We ran optB88-vdW//rev-vdW-DF2 on the reaction WO2Cl2(g) + 1/2 CH3OH(g) → W(s) + 1/2 CO(g) + O2(g) + 2 HCl(g) (remark: this method missed its lab check, putting depositions too far uphill) and found that its electronic energy change of the reaction, ΔE is 6.66 eV, its ΔrG at 200 °C, pi = 1 bar for every gas is 5.20 eV, its ΔrG at 300 °C, pi = 1 bar for every gas is 4.94 eV and its ΔrG at 400 °C, pi = 1 bar for every gas is 4.68 eV.

When Ni(CH2CHCH2)2(g) + 3 N2H4(g) → Ni(s) + 6 HCN(g) + 8 H2(g) is calculated with optB88-vdW//rev-vdW-DF2 (remark: this method missed its lab check, putting depositions too far uphill), the electronic energy change of the reaction, ΔE is 5.67 eV, the ΔrG at 200 °C, pi = 1 bar for every gas is -2.84 eV, the ΔrG at 300 °C, pi = 1 bar for every gas is -4.19 eV and the ΔrG at 400 °C, pi = 1 bar for every gas is -5.56 eV.

When the reaction Co(tmeda)Cl2(g) + 2/3 BH3(g) → Co(s) + CH3N(CH3)CHCHN(CH3)CH3(g) + 2/3 BCl3(g) + 2 H2(g) (tmeda: tetramethylethylenediamine) is calculated with optB88-vdW//rev-vdW-DF2 (remark: this method missed its lab check, putting depositions too far uphill), the electronic energy change of the reaction, ΔE is 0.31 eV, the ΔrG at 200 °C, pi = 1 bar for every gas is -1.28 eV, the ΔrG at 300 °C, pi = 1 bar for every gas is -1.53 eV and the ΔrG at 400 °C, pi = 1 bar for every gas is -1.79 eV.

When the reaction 2 Mo(CO)6(g) + 3/2 (CH3)2NNH2(g) → Mo2N(s) + 3/2 HN(CH3)2(g) + 12 CO(g) + 1/2 NH3(g) is calculated with optB88-vdW//rev-vdW-DF2 (remark: this method missed its lab check, putting depositions too far uphill), the electronic energy change of the reaction, ΔE is 7.52 eV, the ΔrG at 200 °C, pi = 1 bar for every gas is -0.47 eV, the ΔrG at 300 °C, pi = 1 bar for every gas is -1.98 eV and the ΔrG at 400 °C, pi = 1 bar for every gas is -3.47 eV.

We ran rev-vdW-DF2 on the reaction Cu(P(CH3)3)(acac)(g) + [AlI3]2(g) + 2 H2(g) → CuAl(s) + Al(acac)I2(g) + P(CH3)3(g) + 4 HI(g) (acac: acetylacetonate) (remark: this method missed its lab check, putting depositions too far uphill) and found that its electronic energy change of the reaction, ΔE is 1.75 eV, its ΔrG at 200 °C, pi = 1 bar for every gas is 0.26 eV, its ΔrG at 300 °C, pi = 1 bar for every gas is -0.01 eV and its ΔrG at 400 °C, pi = 1 bar for every gas is -0.27 eV.

When the reaction ZrCpCl3(g) + 5 AlH3(N(CH3)3)(g) → ZrAl3(s) + AlCp(g) + AlCl3(g) + 5 N(CH3)3(g) + 15/2 H2(g) is calculated with optB88-vdW//rev-vdW-DF2 (remark: this method missed its lab check, putting depositions too far uphill), the electronic energy change of the reaction, ΔE is 2.32 eV, the ΔrG at 200 °C, pi = 1 bar for every gas is -2.89 eV, the ΔrG at 300 °C, pi = 1 bar for every gas is -3.89 eV and the ΔrG at 400 °C, pi = 1 bar for every gas is -4.90 eV.

We ran r2SCAN+rVV10//rev-vdW-DF2 on the reaction MoOF4(g) + 5/3 CH3CH(CH3)OH(g) → Mo(s) + 3/2 CH3C(CH3)O(g) + 1/2 CO2(g) + 1/6 H2O(g) + 4 HF(g) (remark: this method missed its lab check, putting depositions too far uphill) and found that its electronic energy change of the reaction, ΔE is 3.30 eV, its ΔrG at 200 °C, pi = 1 bar for every gas is 0.67 eV, its ΔrG at 300 °C, pi = 1 bar for every gas is 0.17 eV and its ΔrG at 400 °C, pi = 1 bar for every gas is -0.33 eV.

When the reaction Ni(iPr-dad)2(g) + 15/2 AlI3(g) → NiAl(s) + 13/2 AlI(g) + 6 C2H2(g) + 4 HCN(g) + 16 HI(g) (iPr-dad: 1,4-diisopropyl-1,4-diazabutadiene) is calculated with optB88-vdW//rev-vdW-DF2 (remark: this method missed its lab check, putting depositions too far uphill), the electronic energy change of the reaction, ΔE is 46.47 eV, the ΔrG at 200 °C, pi = 1 bar for every gas is 25.99 eV, the ΔrG at 300 °C, pi = 1 bar for every gas is 22.39 eV and the ΔrG at 400 °C, pi = 1 bar for every gas is 18.78 eV.